Simulation summary

At the LDA level, Te substituting for Se (next to 1 In and 3 Sn) in In3Sn3Se8 (R-3m) (1 in 16) (remark: doubtful: it includes the strain energy of another functional's geometry) shows a ΔE_sub of 0.43 eV. At the DSH level, tetragonal Tl2PdBr4 (P4/mmm, tetragonal) shows a calculated energy separation between the highest filled and lowest empty states of 2.760 eV.